K2AlCl4F (space group P4/mmm) | r2SCAN+rVV10 | electron effective mass 0.51 m_e
Rb2MgZnCl6 (space group R-3m) | r2SCAN+rVV10 | electron effective mass 0.56 m_e
InSe2O5F (space group C222_1, orthorhombic) | r2SCAN | electron effective mass 1.50 m_e
C8N4S3 (space group P2_1/c, monoclinic) | r2SCAN+rVV10 | electron effective mass 5.50 m_e
CaMnO2Br (space group C2/m, monoclinic) | r2SCAN+U | electron effective mass 1.30 m_e
NiScTeO6 (space group P42nm) | r2SCAN+U | electron effective mass 27.00 m_e
Cs2LiSbCl6 (space group Fm-3m) | r2SCAN+rVV10 | electron effective mass 0.74 m_e
low-temperature 4H-strontium manganite | r2SCAN+U | electron effective mass 3.30 m_e